Calculated properties

an O vacancy with added H near the interface of amorphous SiO2 on amorphous InGaZnO4 (model 2), 5.7 Å into the amorphous SiO2 from interface 2 by DFT-HSE06 (remark: one site in one model; the passivant doesn't stay bonded at the defect; binding against interstitial H probably comes from the glass's unlike sites, not an attraction; its depth differs with its charge; not checked against measurements) -> H dissociation energy to interstitial H 5.0 Å into a-SiO2, EF at mid-gap of a-InGaZnO4 0.35 eV